DFT results

According to r2SCAN+rVV10, a LaLuO3(100)/Na2S5(110) stack has a work of separation per unit area of 0.654 J/m^2, a shortest interatomic distance across the interface of 2.13 angstrom and a potential step due to the interface dipole of 0.827 eV. At the r2SCAN+rVV10 level, I41/a SrWO4(001) on Pna21 ZnGeN2(010) shows a work of separation per unit area of 1.72 J/m^2, a shortest interatomic distance across the interface of 1.82 angstrom and a potential step due to the interface dipole of -0.189 eV. At the r2SCAN+rVV10 level, a TiN(100)/hexagonal BN(0001) stack (remark: this method failed a lab check: work of separation) shows a work of separation per unit area of 0.470 J/m^2. At the r2SCAN+rVV10 level, a ThSiO4(110)/InS(101) stack shows a work of separation per unit area of 0.955 J/m^2, a shortest interatomic distance across the interface of 2.25 angstrom and a potential step due to the interface dipole of -0.0621 eV. At the r2SCAN+rVV10 level, a TiRe(100)/α-W(100) stack, coincidence cell 4 shows a work of separation per unit area of 10.3 J/m^2, a shortest interatomic distance across the interface of 2.68 angstrom and a ΔΦ (TiRe relative to W) of 0.0407 eV. According to r2SCAN+rVV10, an YSF(0001)/K2PtS2(011) stack has a work of separation per unit area of 0.744 J/m^2, a shortest interatomic distance across the interface of 2.46 angstrom and a potential step due to the interface dipole of 1.48 eV. According to r2SCAN+rVV10, Fd-3m ZnRh2O4(110) on P21/m TiS3(001) has a work of separation per unit area of 1.25 J/m^2, a shortest interatomic distance across the interface of 2.21 angstrom and a potential step due to the interface dipole of 0.133 eV. According to r2SCAN+rVV10, an YI3(0001)/CaMg2Bi2(0001) stack has a work of separation per unit area of 0.236 J/m^2, a shortest interatomic distance across the interface of 3.17 angstrom and a potential step due to the interface dipole of -0.144 eV. At the r2SCAN+rVV10 level, a Bi3Se4(0001)/SiC(110) (F-43m) stack (remark: this method failed a lab check: work of separation) shows a work of separation per unit area of 1.76 J/m^2. At the r2SCAN+rVV10 level, F-43m BN(110) on Pnma Sb2S3(100) shows a work of separation per unit area of 0.394 J/m^2, a shortest interatomic distance across the interface of 2.07 angstrom and a potential step due to the interface dipole of 0.758 eV. According to r2SCAN+rVV10, a Ti3InN(100)/Ti3AlC(100) stack has a work of separation per unit area of 5.01 J/m^2, a shortest interatomic distance across the interface of 2.11 angstrom and a ΔΦ (Ti3InN relative to Ti3AlC) of -0.738 eV. At the r2SCAN+rVV10 level, a Co2Si(101)/Ru(10-10) stack, coincidence cell 4 shows a work of separation per unit area of 5.46 J/m^2, a shortest interatomic distance across the interface of 2.22 angstrom and a ΔΦ (Co2Si relative to Ru) of 0.0801 eV. According to r2SCAN+rVV10, Cr(110)/CaF2(111) (remark: this method failed a lab check: a work of adhesion's change between two substrates) has an interface separation energy of 0.580 J/m^2, a min(W_sep, 2γ_metal) of 0.580 J/m^2 and a θ_c of 145 °. According to r2SCAN+rVV10, a TiW(100) [bcc (100)]/LaRh(010) stack has a work of separation per unit area of 2.33 J/m^2, a shortest interatomic distance across the interface of 2.56 angstrom and a ΔΦ (TiW relative to LaRh) of 0.960 eV. At the r2SCAN+rVV10 level, a CsH(100)/K2S3(110) stack shows a work of separation per unit area of 0.208 J/m^2, a shortest interatomic distance across the interface of 2.73 angstrom and a potential step due to the interface dipole of -0.174 eV. According to r2SCAN+rVV10, a SrNb2O6(101)/tetragonal GeO2(100) stack has a work of separation per unit area of 1.04 J/m^2, a shortest interatomic distance across the interface of 1.87 angstrom and a potential step due to the interface dipole of -1.29 eV. At the r2SCAN+rVV10 level, a PtS2(0001)/SrSb2O6(11-20) stack shows a work of separation per unit area of 0.350 J/m^2, a shortest interatomic distance across the interface of 2.84 angstrom and a potential step due to the interface dipole of -0.192 eV. According to r2SCAN+rVV10, a BaHfN2(001)/KMgF3(100) stack has a work of separation per unit area of 1.86 J/m^2, a shortest interatomic distance across the interface of 2.20 angstrom and a potential step due to the interface dipole of -1.92 eV. According to r2SCAN+rVV10, a MgSe(100)/Ge(110) stack, coincidence cell 4 has a work of separation per unit area of 0.479 J/m^2, a shortest interatomic distance across the interface of 2.51 angstrom and a potential step due to the interface dipole of -1.39 eV. At the r2SCAN+rVV10 level, a NiSi(001)/In4Se3(010) stack (remark: this method failed a lab check: work of separation) shows a work of separation per unit area of 0.706 J/m^2. At the r2SCAN+rVV10 level, a Cu(111)/ThO2(111) stack (remark: this method failed a lab check: work of separation) shows a work of separation per unit area of 1.02 J/m^2. At the r2SCAN+rVV10 level, a tetragonal MoO2(100)/Sb(0001) stack, coincidence cell 2 shows a work of separation per unit area of 0.277 J/m^2, a shortest interatomic distance across the interface of 3.01 angstrom and a ΔΦ (MoO2 relative to Sb) of 1.17 eV. According to r2SCAN+rVV10, I41/amd In2S3(001) on I-42m Cu2HgGeS4(001) has a work of separation per unit area of 0.634 J/m^2, a shortest interatomic distance across the interface of 2.37 angstrom and a potential step due to the interface dipole of 0.252 eV. According to r2SCAN+rVV10, I4/mmm Ca4Sb2O(001) on P4mm BaTiO3(100) has a work of separation per unit area of 0.956 J/m^2, a shortest interatomic distance across the interface of 2.37 angstrom and a potential step due to the interface dipole of -0.0470 eV. At the r2SCAN+rVV10 level, a Sb2Te(0001)/TaN(10-11) (P-6m2) stack shows a work of separation per unit area of 2.67 J/m^2, a shortest interatomic distance across the interface of 2.77 angstrom and a ΔΦ (Sb2Te relative to TaN) of 0.435 eV. According to r2SCAN+rVV10, Cu(111)/La2SiO5(−101) (remark: this method failed a lab check: a work of adhesion's change between two substrates) has an interface separation energy of 0.900 J/m^2, a min(W_sep, 2γ_metal) of 0.901 J/m^2 and a θ_c of 121 °. According to r2SCAN+rVV10, a RuAl(110)/PaN(110) stack has a work of separation per unit area of 3.55 J/m^2, a shortest interatomic distance across the interface of 2.27 angstrom and a ΔΦ (RuAl relative to PaN) of 2.02 eV. At the r2SCAN+rVV10 level, a Zr9S2(110)/Na2Se(110) stack (remark: this method failed a lab check: work of separation) shows a work of separation per unit area of 1.18 J/m^2. According to r2SCAN+rVV10, a NdTe(100)/NaTmS2(10-14) stack (remark: this method failed a lab check: work of separation) has a work of separation per unit area of 0.379 J/m^2. According to r2SCAN+rVV10, a Pt(100)/SrPd2(100) stack, coincidence cell 2 has a work of separation per unit area of 3.47 J/m^2, a shortest interatomic distance across the interface of 2.73 angstrom and a ΔΦ (Pt relative to SrPd2) of 1.99 eV. At the r2SCAN+rVV10 level, a TaMoN(001)/PtSi(100) stack shows a work of separation per unit area of 2.28 J/m^2, a shortest interatomic distance across the interface of 1.87 angstrom and a ΔΦ (TaMoN relative to PtSi) of -2.43 eV. According to r2SCAN+rVV10, a PtSn(10-10)/rhombohedral InSe(0001) stack (remark: this method failed a lab check: work of separation) has a work of separation per unit area of 0.310 J/m^2.